Calculated properties

r²SCAN predicts that an O atom (bonded to 1 In and 2 Ga; 3.05 Å from the defect) at an O vacancy holding two H (charge 0; as two H on metals; the missing O was bonded to 1 In and 2 Ga; nearest metals Ga at 1.6 Å, In at 2.2 Å, Ga at 2.5 Å, Zn at 2.9 Å and Ga at 3.6 Å) in low-density a-InGaZnO4 (ρ = 5.53 g/cm³) (remark: not checked against measurements; a learned potential made the glass; with the core hole its sign may differ) has an initial-state O 1s binding-energy shift (relative to its element's mean in the defect-free film) of 0.19 eV and an initial-state O 1s binding-energy shift (relative to the same atom without the defect) of 0.12 eV.
r²SCAN gives an O atom (bonded to 4 In; 3.80 Å from the defect) at interstitial H (charge -1; as a hydroxyl; nearest metals In at 2.4 Å, In at 2.5 Å, In at 2.9 Å, Ga at 2.9 Å and Ga at 3.3 Å) in amorphous InGaZnO_x (In/Ga/Zn molar ratio 3/1/1) (remark: not checked against measurements; a learned potential made the glass; metals trap two of the electrons, and in HSE06 such forms are almost never as stable as charge +1; without the cell's charged background, about 0.2 eV higher per unit of positive charge; with the core hole its sign may differ) an initial-state O 1s binding-energy shift (relative to its element's mean in the defect-free film) of 0.10 eV and an initial-state O 1s binding-energy shift (relative to the same atom without the defect) of -0.15 eV.
r²SCAN predicts that an O atom (bonded to 1 In and 3 Zn; 3.68 Å from the defect) at interstitial H (charge -1; as H on metal; nearest metals Zn at 1.7 Å, In at 1.9 Å, In at 2.8 Å, Zn at 3.0 Å and Zn at 3.2 Å) in amorphous In-Ga-Zn oxide (In:Ga:Zn = 3:1:2) (remark: not checked against measurements; a learned potential made the glass; usually not the lowest form at this charge; includes a lasting rearrangement of the glass; without the cell's charged background, about 0.2 eV higher per unit of positive charge; with the core hole its sign may differ) has an initial-state O 1s binding-energy shift (relative to its element's mean in the defect-free film) of -0.66 eV and an initial-state O 1s binding-energy shift (relative to the same atom without the defect) of 0.08 eV.
r²SCAN predicts that an O atom (bonded to 2 In, 1 Ga and 1 Zn; 2.34 Å from the defect) at interstitial H (charge +1; as a hydroxyl; nearest metals Ga at 2.4 Å, Zn at 2.6 Å, In at 2.6 Å, Ga at 2.7 Å and Zn at 2.9 Å) in amorphous InGaZnO_x (In/Ga/Zn molar ratio 1/3/2) (remark: not checked against measurements; a learned potential made the glass; without the cell's charged background, about 0.2 eV higher per unit of positive charge; with the core hole its sign may differ) has an initial-state O 1s binding-energy shift (relative to its element's mean in the defect-free film) of -0.07 eV and an initial-state O 1s binding-energy shift (relative to the same atom without the defect) of 0.05 eV.
r²SCAN gives an O atom (bonded to 4 In; 3.13 Å from the defect) (the lower in shift of 2 such) at an O vacancy holding two H (charge 0; as two H on metals; the missing O was bonded to 4 In; nearest metals In at 1.8 Å, In at 2.4 Å, In at 2.5 Å, In at 3.1 Å and In at 3.7 Å) in amorphous form of In2O3 (remark: not checked against measurements; a learned potential made the glass; with the core hole its sign may differ) an initial-state O 1s binding-energy shift (relative to its element's mean in the defect-free film) of -0.41 eV and an initial-state O 1s binding-energy shift (relative to the same atom without the defect) of -0.21 eV.
r²SCAN predicts that an O atom (bonded to 1 In and 3 Zn; to 4 Zn without the defect; 3.00 Å from the defect) at interstitial H (charge -1; as a hydroxyl; nearest metals Zn at 2.4 Å, Zn at 2.5 Å, Zn at 2.5 Å, Zn at 2.6 Å and Zn at 2.7 Å) in amorphous In-Zn oxide (In:Zn = 1:5) (remark: not checked against measurements; a learned potential made the glass; metals trap two of the electrons, and in HSE06 such forms are almost never as stable as charge +1; includes a lasting rearrangement of the glass; without the cell's charged background, about 0.2 eV higher per unit of positive charge; with the core hole its sign may differ) has an initial-state O 1s binding-energy shift (relative to its element's mean in the defect-free film) of 0.24 eV and an initial-state O 1s binding-energy shift (relative to the same atom without the defect) of 0.06 eV.
r²SCAN gives an O atom (bonded to 2 In and 1 Ga; 2.75 Å from the defect) at interstitial H (charge -1; as a hydroxyl; nearest metals Ga at 2.4 Å, In at 2.4 Å, Zn at 2.6 Å, In at 2.8 Å and In at 3.1 Å) in amorphous InGaZnO_x (In/Ga/Zn molar ratio 10/1/1) (remark: not checked against measurements; a learned potential made the glass; metals trap two of the electrons, and in HSE06 such forms are almost never as stable as charge +1; includes a lasting rearrangement of the glass; without the cell's charged background, about 0.2 eV higher per unit of positive charge; with the core hole its sign may differ) an initial-state O 1s binding-energy shift (relative to its element's mean in the defect-free film) of -0.32 eV and an initial-state O 1s binding-energy shift (relative to the same atom without the defect) of -0.31 eV.
r²SCAN predicts that an O atom (bonded to 1 In and 3 Zn; 3.73 Å from the defect) at interstitial H (charge +1; as a hydroxyl; nearest metals Ga at 2.3 Å, Zn at 2.5 Å, In at 2.5 Å, Ga at 2.6 Å and Zn at 2.9 Å) in amorphous In-Ga-Zn oxide (In:Ga:Zn = 2:1:2) (remark: not checked against measurements; a learned potential made the glass; without the cell's charged background, about 0.2 eV higher per unit of positive charge; with the core hole its sign may differ) has an initial-state O 1s binding-energy shift (relative to its element's mean in the defect-free film) of 0.62 eV and an initial-state O 1s binding-energy shift (relative to the same atom without the defect) of 0.10 eV.
r²SCAN gives an O atom (bonded to 1 In and 3 Zn; 3.16 Å from the defect) at an O vacancy (charge +2; the missing O was bonded to 1 In, 1 Ga and 2 Zn; nearest metals Zn at 1.8 Å, In at 2.1 Å, Zn at 2.5 Å, Ga at 2.7 Å and Zn at 3.1 Å) in amorphous InGaZnO_x (In/Ga/Zn molar ratio 2/1/3) (remark: not checked against measurements; a learned potential made the glass; includes a lasting rearrangement of the glass; without the cell's charged background, about 0.2 eV higher per unit of positive charge; with the core hole its sign may differ) an initial-state O 1s binding-energy shift (relative to its element's mean in the defect-free film) of -0.06 eV and an initial-state O 1s binding-energy shift (relative to the same atom without the defect) of 0.40 eV.
r²SCAN gives an O atom (bonded to 2 In and 2 Zn; 2.44 Å from the defect) at an O vacancy (charge +2; the missing O was bonded to 2 In, 1 Ga and 1 Zn; nearest metals Zn at 2.2 Å, Ga at 2.4 Å, In at 2.4 Å, In at 2.6 Å and Zn at 3.5 Å) in amorphous InGaZnO_x (In/Ga/Zn molar ratio 2/1/1) (remark: not checked against measurements; a learned potential made the glass; without the cell's charged background, about 0.2 eV higher per unit of positive charge; with the core hole its sign may differ) an initial-state O 1s binding-energy shift (relative to its element's mean in the defect-free film) of 0.45 eV and an initial-state O 1s binding-energy shift (relative to the same atom without the defect) of 0.59 eV.
r²SCAN predicts that an O atom (bonded to 2 In and 1 Ga; 2.84 Å from the defect) at an O vacancy holding one H (charge +1; as H on metal; the missing O was bonded to 3 In and 1 Zn; nearest metals Zn at 1.9 Å, In at 2.2 Å, In at 2.3 Å, In at 2.7 Å and Zn at 3.6 Å) in amorphous In-Ga-Zn oxide (In:Ga:Zn = 1:1:2) (remark: not checked against measurements; a learned potential made the glass; includes a lasting rearrangement of the glass; without the cell's charged background, about 0.2 eV higher per unit of positive charge; with the core hole its sign may differ) has an initial-state O 1s binding-energy shift (relative to its element's mean in the defect-free film) of 0.17 eV and an initial-state O 1s binding-energy shift (relative to the same atom without the defect) of -0.12 eV.
r²SCAN predicts that an O atom (bonded to 2 In and 1 Ga; 2.43 Å from the defect) at an O vacancy holding one H (charge +1; as H on metal; the missing O was bonded to 2 In and 1 Ga; nearest metals Ga at 1.7 Å, In at 2.1 Å, In at 2.8 Å, Ga at 3.1 Å and Ga at 3.2 Å) in amorphous InGaO_x (In/Ga = 1/1) (remark: not checked against measurements; a learned potential made the glass; without the cell's charged background, about 0.2 eV higher per unit of positive charge; with the core hole its sign may differ) has an initial-state O 1s binding-energy shift (relative to its element's mean in the defect-free film) of 0.13 eV and an initial-state O 1s binding-energy shift (relative to the same atom without the defect) of 0.31 eV.
r²SCAN predicts that an O atom (bonded to 4 Zn; 3.11 Å from the defect) at an O vacancy holding one H (charge -1; as H on metal; the missing O was bonded to 1 Ga and 2 Zn; nearest metals Zn at 1.6 Å, Zn at 1.7 Å, Zn at 2.1 Å, Zn at 2.2 Å and Zn at 3.3 Å) in amorphous InGaZnO_x (In/Ga/Zn molar ratio 1/1/4) (remark: not checked against measurements; a learned potential made the glass; it may ionize in a larger cell; metals trap two of the electrons, and in HSE06 such forms are almost never as stable as charge +1; includes a lasting rearrangement of the glass; without the cell's charged background, about 0.2 eV higher per unit of positive charge; with the core hole its sign may differ) has an initial-state O 1s binding-energy shift (relative to its element's mean in the defect-free film) of 0.27 eV and an initial-state O 1s binding-energy shift (relative to the same atom without the defect) of -0.14 eV.
r²SCAN predicts that an O atom (neighbours Ga at 1.86 Å (which has 5 O), In at 2.24 Å (5 O), In at 2.26 Å (5 O), In at 2.36 Å (6 O); 2.53 Å from the defect) at an O vacancy holding one H (charge +1; as H on metal; the missing O was bonded to 1 In and 2 Ga; nearest metals Ga at 1.9 Å, In at 2.0 Å, Ga at 2.9 Å, In at 3.1 Å and Zn at 3.3 Å) in amorphous InGaZnO_x (In/Ga/Zn molar ratio 1/2/1) (remark: not checked against measurements; a learned potential made the glass; includes a lasting rearrangement of the glass; without the cell's charged background, about 0.2 eV higher per unit of positive charge; with the core hole its sign may differ) has an initial-state O 1s binding-energy shift (relative to its element's mean in the defect-free film) of 0.18 eV and an initial-state O 1s binding-energy shift (relative to the same atom without the defect) of 0.44 eV.